DFT results

When Sn3S2Se4 in C2/m is calculated with HSE06@PBE, the calculated smallest direct gap is 1.486 eV.